1. silicon (Fd-3m, no. 227), ordered substitutional alloy with Ge occupying 1/16 of the Si sites, neutral Si15Ge cell of symmetry F-43m, in tension along [111], other stresses relaxed: DFT (r2SCAN) ΔV/V_0 at 15% tensile strain 11.7 %, ΔV/V_0 at 17.5% tensile strain 13.8 %, ΔV/V_0 at 20% tensile strain 15.9 %, ΔV/V_0 at 22.5% tensile strain 18.3 %